Computed values

With PBEsol ΔSCF on r²SCAN+rVV10 geometries, we obtain for a C atom (in C10H10LaO3; bonded to H, 2 C and La; C-C 1.41 to 1.42 Å, C-La 2.83 Å; one of 5 alike) of the adsorbed product of the step O-La(C5H5)2* + O3 → O-La(C5H5)(C5H5O3)* (earlier: LaCp3 binds at O-H and loses Cp as CpH) on α-cristobalite SiO₂(101) surface with 4.9 single silanol groups per nm² (surface concentration Γ = 0.61 nm⁻²) (remark: its lab check passed, but had no case like this; the product may have lower forms) a core-level C 1s binding energy (from the vacuum level of the adsorbate-free surface, calibrated to one measured line) of 289.33 eV.